Simulation summary

* aurostibite (AuSb₂): DFT-PBEsol electronic density of states near the Fermi level (within about 0.4 eV) 0.432 states/eV per atom
* fluorite-type NbH2 [Fm-3m]: LAK electronic density of states near the Fermi level (within about 0.4 eV) 0.353 states/eV per atom
* MnPtSb [F-43m], neutral Sb-on-Mn antisite, 24-atom cell: DFT-PBE (remark: doubtful) electronic density of states near the Fermi level (within about 0.4 eV) 0.308 states/eV per atom, spin polarization near the Fermi level 46.09 %
* Ta3CP2 [R32]: DFT-r2SCAN (remark: doubtful) electronic density of states near the Fermi level (within about 0.4 eV) 0.530 states/eV per atom